Q: What does PBEsol give for a film, in (101) orientation, of MoSi2 (thickness ≈ 12 Å, As substituted for the outermost Si)?
A: The theoretical band gap is 0.00 eV.

Task: estimate the HSE06 result for a (10-10)-oriented surface of trigonal MoPd2Au2 (P-3m1, No. 164) (t_film = 9.7 Å).
Answer: theoretical band gap 0.00 eV

Q: What does LDA give for WReSe4 (Pmmn)?
A: The theoretical band gap is 0.00 eV.

Task: estimate the HSE06 result for tetragonal Sc4Zr (I4/m, No. 87).
Answer: theoretical band gap 0.00 eV

Task: estimate the HISS result for the (101) surface of Hf2Cu2Ga (P4/mbm) (13.2 Å film).
Answer: theoretical band gap 0.00 eV

Q: What does HSE06 give for tetragonal AgTeCl5F (I4mm, No. 107)?
A: The theoretical band gap is 0.00 eV.

Task: estimate the HSE06 result for a (100)-oriented surface of tetragonal Ti2Pd2In (P4/mbm, No. 127) (t_film = 7.4 Å).
Answer: theoretical band gap 0.00 eV

Q: What does evGW0@r2SCAN give for monoclinic BaAuNiF6 (C2, No. 5)?
A: The theoretical band gap is 5.05 eV.

Task: estimate the PBEsol result for a (010)-oriented surface of monoclinic Sc2Ge2Se5 (Cm, No. 8) (t_film = 5.5 Å).
Answer: theoretical band gap 1.44 eV

Task: estimate the HSE06 result for a (11-20)-oriented surface of hexagonal Ti4AlSiC2 (P-6m2, No. 187) (t_film = 4.5 Å).
Answer: theoretical band gap 0.00 eV

Task: estimate the r²SCAN result for a (110)-oriented surface of cubic MnRhTe (F-43m, No. 216) (t_film = 4.3 Å).
Answer: theoretical band gap 0.00 eV

Q: What does HSE06 give for the (11-20) surface of Mg2SeTe (R-3m) (8.0 Å film)?
A: The theoretical band gap is 1.94 eV.

Task: estimate the HSE06 result for monoclinic Ba2Sc2Au2Te5Se (Pm, No. 6).
Answer: theoretical band gap 0.73 eV

Task: estimate the HSE06 result for Sr2PtSn6 (P-3m1).
Answer: theoretical band gap 0.00 eV

Q: What does r2SCAN+D3(BJ) give for a (11-20)-oriented surface of trigonal Mg2Pd3Sb (P-3m1, No. 164) (t_film = 4.5 Å)?
A: The theoretical band gap is 0.00 eV.

Task: estimate the r²SCAN result for a (010)-oriented surface of orthorhombic ScWO4 (Cmmm, No. 65) (t_film = 13.9 Å).
Answer: theoretical band gap 0.00 eV

Q: What does HSEsol give for a (010)-oriented surface of orthorhombic YAlO3 (Pmc21, No. 26) (t_film = 11.3 Å)?
A: The theoretical band gap is 5.16 eV.

Task: estimate the PBEsol result for tetragonal InO (I4/mmm, No. 139).
Answer: theoretical band gap 0.53 eV

Task: estimate the LDA result for hexagonal Cu3Ge (P63/mmc, No. 194).
Answer: theoretical band gap 0.00 eV

Q: What does r²SCAN give for a (10-10)-oriented surface of rhombohedral Sc4RhPt2Zn (R-3m, No. 166) (t_film = 6.6 Å)?
A: The theoretical band gap is 0.00 eV.

Q: What does r²SCAN give for a (101)-oriented surface of tetragonal ScHf4Rh5 (P4/mmm, No. 123) (t_film = 9.5 Å)?
A: The theoretical band gap is 0.00 eV.

Q: What does HSE06 give for cubic Mn2FeSn (F-43m, No. 216)?
A: The theoretical band gap is 0.00 eV.

Task: estimate the r²SCAN result for a (10-11)-oriented surface of rhombohedral Pd2AuSi4 (R-3m, No. 166) (t_film = 10.0 Å).
Answer: theoretical band gap 0.00 eV

Task: estimate the HISS result for the (100) surface of Ca2AlF8 (C2/m) (4.4 Å film).
Answer: theoretical band gap 0.00 eV

Task: estimate the PBEsol result for a (11-20)-oriented surface of rhombohedral BaPdCuGa (R3m, No. 160) (t_film = 4.4 Å).
Answer: theoretical band gap 0.00 eV

Task: estimate the r²SCAN result for TaNbAsP (Cm).
Answer: theoretical band gap 0.00 eV

Q: What does r2SCAN+D3(BJ) give for monoclinic ZrSn2S2Se4 (Cm, No. 8)?
A: The theoretical band gap is 0.57 eV.

Task: estimate the HISS+SOC result for a (010)-oriented surface of orthorhombic In2SnTeO8 (Cmmm, No. 65) (t_film = 10.5 Å).
Answer: theoretical band gap 3.63 eV

Task: estimate the LDA result for a (001)-oriented surface of monoclinic NiAu2 (C2/m, No. 12) (t_film = 20.1 Å).
Answer: theoretical band gap 0.00 eV

Experiment gives bulk FeNb2O6 (columbite, Pbcn) an optical gap of 2.08 eV (Fe2+ to Nb5+ charge-transfer transition).
Task: estimate the HSE06 result for a (001)-oriented surface of monoclinic FeNb2O6 (C2/m, No. 12) (t_film = 11.9 Å).
Answer: theoretical band gap 3.07 eV

Q: What does rMGGAC give for RbCsAu4As2 (F222)?
A: The theoretical band gap is 1.32 eV.

Task: estimate the HSE06+D3(BJ) result for an isolated sheet of rhombohedral Sn2Se3 (R-3m, No. 166) (2 ML).
Answer: theoretical band gap 0.00 eV